{"formula": "Sn-Bi compound SnBi₃", "sg": "Im-3m", "xc": "r2SCAN+rVV10", "mean atomic volume [Å^3/atom]": 32}